| formula | symmetry | functional | K_0 [GPa] |
|---|---|---|---|
| Ga3Al2P3As2 | Imm2 | GFN1-xTB (tight binding) | 64 |
| Na₂Li₂BaP₂ | R3̄m | DFT (PBEsol) | 36 |
| Ta5Co | Cmmm | DFT (PBEsol) | 215 |
| MgTiCu₂ | P4/mmm | DFT (PBEsol) | 98 |
| ordered Cd₀.₅Zn₁.₅AuAg₃ | C2/m | PET-OMat-S (machine-learned potential) | 89 |
| CoPt₅Ni₂ | I4/mmm | EAM (force field) | 244 |
| Po₃TeSe₈ | P2/m | vdW-DF2 | 23 |
| LaPtAlSi₂ | I4mm | PET-OMat-S (machine-learned potential) | 107 |
| VNi₆In | P4/mmm | PET-OMat-S (machine-learned potential) | 179 |
| SrScF₅ | P1̄ | PET-MAD-S 1.6 (machine-learned potential) | 38 |
| SrCa₂PbSe₄ | P2/m | DFT (PBEsol) | 51 |
| SrZrN2 | R-3m | DFT (PBEsol) | 163 |
| ordered WSi₀.₅Ge₁.₅ | C2 | DFT (PBEsol) | 199 |
| MgZr₃N | Pm3̄m | DFT (PBEsol) | 136 |
| NbNi | P4/mmm | r2SCAN meta-GGA | 204 |
| PtPdGeSi | Pmn2₁ | MACE-MPA-0 (machine-learned potential) | 143 |